1. Zr2HfGe(3 1 0) surface (P4_2/n, tetragonal): r²SCAN workfunction 3.49 eV
2. FeB(0 1 0) surface (Cmcm, orthorhombic): r²SCAN workfunction 4.43 eV; vs lab value: FeB (Pnma): work function = 3.6 eV
3. Bi4Rh3(3 1 -1) surface (C2/m, monoclinic): r2SCAN+rVV10 workfunction 4.23 eV
4. Pd6LaLiB(1 1 0) surface (F-43m, cubic): r²SCAN workfunction 3.73 eV
5. NiAs-type NiBi (P63/mmc), (21-30) surface, no spin: r²SCAN workfunction 4.17 eV
6. Al3Ni4Ce2(0 1 0) surface (Cmce, orthorhombic), treated as non-magnetic: r²SCAN workfunction 4.08 eV
7. Cu3Li(1 1 1) surface (Pm-3m, cubic): r²SCAN workfunction 3.99 eV
8. Ba5NiPd3Zn (Cmc21), (010) surface, no spin: r²SCAN workfunction 1.98 eV
9. CuSiAsS (P3m1), (11-20) surface: r²SCAN workfunction 4.77 eV
10. 3C-Ag(1 1 1) surface: r²SCAN workfunction 4.41 eV; vs lab value: work function = 4.6 eV (single crystal, (111) face, UPS secondary electron cutoff)
11. CoVB3(1 3 1) surface (Cmcm, orthorhombic), treated as non-magnetic: r²SCAN workfunction 4.90 eV
12. TaGaAs (C2/m), (40-3) surface: r²SCAN workfunction 4.51 eV
13. Hg4Zr2Hf3C4(0001) surface (R-3m, rhombohedral): r²SCAN workfunction 4.36 eV
14. Ni2Fe5Nb4Si(1 1 -2) surface (C2/m, monoclinic): r²SCAN workfunction 3.96 eV
15. Ni2Co(3 1 0) surface (Cmcm, orthorhombic): r²SCAN workfunction 4.83 eV
16. Nb9Mo2C9 (P-1), (1-13) surface: r²SCAN workfunction 3.71 eV
17. tetragonal Mo5Si3 (I4/mcm), (112) surface: r²SCAN workfunction 4.20 eV
18. CuAg3S3(0 1 1) surface (P2_1/m, monoclinic): r²SCAN workfunction 5.43 eV
19. Sc3Lu2O7(2 0 -3) surface (C2/m, monoclinic): GGA-PBEsol workfunction 3.49 eV
20. Al2Pt2Co(1 0 7) surface (I4/mmm, tetragonal): r²SCAN workfunction 4.78 eV
21. AlTa2Ti2C3(10-14) surface (R-3m, rhombohedral): r²SCAN workfunction 4.21 eV
22. WNaO3(1 0 0) surface (P4/mbm, tetragonal): r²SCAN workfunction 3.63 eV
23. MgHf4Nb6Sn4C8 (R-3m), (0001) surface: r²SCAN workfunction 5.14 eV
24. Sn2RhMg(1 1 -2) surface (P2_1/c, monoclinic): r²SCAN workfunction 4.04 eV
25. Y3Bi2O (P4/nmm), (001) surface: r²SCAN workfunction 3.71 eV
26. AuPd2Ti3BN2(0001) surface (P-3m1, trigonal): r²SCAN workfunction 5.16 eV
27. AlFe6Ge(1 1 3) surface (P4/mmm, tetragonal): r²SCAN workfunction 4.52 eV
28. V2Ta2C3(0 0 1) surface (C2/m, monoclinic): r²SCAN workfunction 3.77 eV
29. GaCoMn2(0 1 0) surface (Imm2, orthorhombic): r²SCAN workfunction 4.56 eV
30. Be3Ir4V(0 1 1) surface (Pmmn, orthorhombic): r²SCAN workfunction 4.59 eV
31. Co2Ge3 (P-3m1), (0001) surface: r²SCAN workfunction 4.75 eV
32. CuNi2Si(1 1 0) surface (P4/mmm, tetragonal), treated as non-magnetic: r²SCAN workfunction 4.76 eV